compound, symmetry, system, expt., method, remark, result
IrSb3(110) [Im-3] covered by HfRu(110) [Pm-3m], -, -, -, r2SCAN+rVV10 with HSE06 band edges, this method failed a lab check: a barrier's change between two metals on one substrate, Schottky barrier to the conduction band 0.31 eV; Schottky barrier to the valence band 0.39 eV
Pu3AcCs2O12, "P-1, triclinic", -, -, DFT-r2SCAN, -, formation enthalpy -2.8 eV per atom
VOF3, "Pc, monoclinic", -, -, r2SCAN+rVV10, -, rms vibrational amplitude of V in the a direction at 298 K 0.102 Å; rms displacement of V along the b axis at 298 K 0.100 Å; rms thermal displacement of V atoms parallel to c at 298 K 0.090 Å; rms vibrational amplitude of O in the a direction at 298 K 0.137 Å; rms displacement of O along the b axis at 298 K 0.122 Å; rms thermal displacement of O atoms parallel to c at 298 K 0.106 Å
ZnBa2N2, "I4/mmm, tetragonal", -, -, HSE06+SOC, -, "thermopower S (undoped, a direction, 600 K) 220 μV/K"
NbOF3, "Cmcm, orthorhombic", "vacant fluorine site (Va_F), Wyckoff position 8g (0.22, 0.29, 0.25), chemical potential limit giving the lowest defect formation energy", -, r2SCAN+rVV10 with HSE06 band edges, further charges may be stable, "formation energy (charge 0, Fermi level at VBM) 0.36 eV"
GeO2, I-4m2, at 300 K, -, DFT-r2SCAN, -, median phonon group velocity (heat-carrying modes) 2.6 km s⁻¹
Mn2Ca2C2N, "C2/m, monoclinic", -, -, r2SCAN+SOC, -, orbital moment per Mn atom for M ∥ [0.86 0 1] 0.014 μB; μ_orb of Mn (spins ∥ b) 0.002 μB
IrMn3Ta2, "R-3m, rhombohedral", Ir-193 Mossbauer data, -, DFT-r2SCAN, -, quadrupole splitting ΔEQ of Ir -1.08 mm/s; Vzz(Ir) -7.01 ×10²¹ V/m²; Ir quadrupolar asymmetry parameter ηQ 0.11
IrI3, "R-3, rhombohedral", Ir-193 Mossbauer data, -, r2SCAN+rVV10, -, quadrupole splitting ΔEQ of Ir 0.60 mm/s; Vzz(Ir) 3.90 ×10²¹ V/m²; Ir quadrupolar asymmetry parameter ηQ 0.00
TiSe2–monolayer BiOBr interface, -, -, -, r2SCAN+rVV10 with HSE06 band edges, "this method failed a lab check: a barrier's change between two contacts, against spectra", Schottky barrier to the conduction band 0.446 eV
In5PtZr, "P4/mmm, tetragonal", -, -, DFT-r2SCAN, -, Vzz(Pt) 4.14 ×10²¹ V/m²; Pt quadrupolar asymmetry parameter ηQ 0.00
Ru2Ge3, Pbcn, -, -, DFT-HSE06, -, undoped Seebeck coefficient α at 600 K (scattering rate ∝ DOS) 711 μV/K; undoped Seebeck coefficient α at 900 K (scattering rate ∝ DOS) 466 μV/K
Ir2VTa, "P4/mmm, tetragonal", -, -, DFT-r2SCAN, -, Vzz(Ta) -3.14 ×10²¹ V/m²; Ta quadrupolar asymmetry parameter ηQ 0.31; magnitude of CQ(Ta) 241 MHz; frequency of the uppermost Ta NQR line 51.1 MHz
AuRu2CoLa6, "R3, rhombohedral", -, -, DFT-r2SCAN, -, Vzz(Au) -21.8 ×10²¹ V/m²; Au quadrupolar asymmetry parameter ηQ 0.00
bilayer with Bi2Se3 on top of InSe, -, -, -, r2SCAN+rVV10, -, interface dipole (ID) 0.008 eV
SrSbAs, Cmm2, -, -, r2SCAN+rVV10, -, fraction of daylight transmitted by a 10-nm-thick film 39 %
IrLaBa2, "R3m, rhombohedral", -, -, DFT-r2SCAN, -, mean Bader atomic volume of barium 51.7 Å^3; mean Bader atomic volume of lanthanum 37.0 Å^3; mean Bader atomic volume of iridium 40.0 Å^3
ordered CoTeBr0.5Cl0.5, "Pmm2, orthorhombic", -, -, DFT-r2SCAN, -, paramagnetic Curie temperature θp 30 K
h-BN, "P6_3/mmc, hexagonal", carbon–vacancy defect pair (C_N–Va_N), -, DFT-r2SCAN, C_N–v_N(0) is lower with its parts further apart; C_N–v_N(-1) is lower with its parts further apart, charge-state transition level (0/-) referenced to the VBM 3.74 eV
CuIrF6, C2/c, -, -, DFT-r2SCAN, -, absolute local spin moment on Ir including SOC 0.24 μB; total spin moment M_spin with spin–orbit coupling (SOC) 1.27 μB per formula unit
Cu4BaAs2, "R-3m, rhombohedral", negative charge carriers (e⁻), -, r2SCAN+SOC, "The undoped crystal's own electrons and holes change the coefficient by 10 μV/K or more up to 10²¹ per cm³ at 300 K, up to 10²¹ at 600 K and up to 10²¹ at 900 K, and the second set's often at heavier doping and lower temperature too. Those values hang on the overlap, and on giving electrons and holes the same relaxation time. r2SCAN can close a real gap", Seebeck coefficient S at T = 300 K and doping concentration 1e+20 cm⁻³ -5 μV/K
Os2Ac5O12, "C2/m, monoclinic", -, -, DFT-r2SCAN, -, Vzz(Os) -42.7 ×10²¹ V/m²; Os quadrupolar asymmetry parameter ηQ 0.81; magnitude of CQ(Os) 887 MHz; frequency of the uppermost Os NQR line 490 MHz
Rh2S3, Pbcn, on the r2SCAN structure, "band gap 0.8 eV (orthorhombic, thermal gap)", G0W0@r2SCAN, -, calculated energy band gap 0.8 eV
ordered GaAs0.875P0.125, "F-43m, cubic", interstitial arsenic (As_i), -, DFT-HSE06, -, charge-state transition level (+/0) referenced to the VBM 0.37 eV; charge-state transition level (+/0) under the CBM 1.13 eV
In4FeMg, "Pmma, orthorhombic", -, -, r2SCAN+SOC, -, mL(Fe) with spins along the a direction 0.067 μB
Al2NiFe, "P4/mmm, tetragonal", -, -, r2SCAN+SOC, -, iron orbital moment m_orb for S ∥ c 0.034 μB; mL(Fe) with spins along the a direction 0.032 μB
SnAg2SrSe2S2, "C2, monoclinic", -, -, r2SCAN+rVV10, -, root-mean-square displacement of Ag along one axis at 0 K 0.053 Å; root-mean-square displacement of Sr along one axis at 0 K 0.052 Å; root-mean-square displacement of Sn along one axis at 0 K 0.040 Å; root-mean-square displacement of Se along one axis at 0 K 0.047 Å; root-mean-square displacement of S along one axis at 0 K 0.058 Å
SnAuS2, "R-3m, rhombohedral", -, -, r2SCAN+rVV10, -, Vzz(Au) -47.3 ×10²¹ V/m²; Au quadrupolar asymmetry parameter ηQ 0.00; magnitude of CQ(Au) 626 MHz; frequency of the uppermost Au NQR line 313 MHz
Sc6OsZn5, Cmmm, 189Os Mössbauer spectrum, -, DFT-r2SCAN, -, electric quadrupole interaction parameter eQV_zz for osmium 1.72 mm/s; Vzz(Os) 2.41 ×10²¹ V/m²; Os quadrupolar asymmetry parameter ηQ 0.01
AuCa2SrN, "P4/mmm, tetragonal", -, -, DFT-r2SCAN, -, Vzz(Au) -14.1 ×10²¹ V/m²; Au quadrupolar asymmetry parameter ηQ 0.00; magnitude of CQ(Au) 186 MHz; frequency of the uppermost Au NQR line 93.1 MHz
NiAs-type BaO, P63/mmc, "Na on Ba's site, in the growth that favours it most", -, r2SCAN with HSE06 band edges, -, "formation energy (charge -1, Fermi level at VBM) 1.74 eV"
PaCe3Na4Se8, "R-3m, rhombohedral", -, -, r2SCAN+rVV10, -, mean Bader atomic volume of sodium 9.7 Å^3; mean Bader atomic volume of cerium 21.5 Å^3; mean Bader atomic volume of protactinium 22.4 Å^3; mean Bader atomic volume of selenium 38.5 Å^3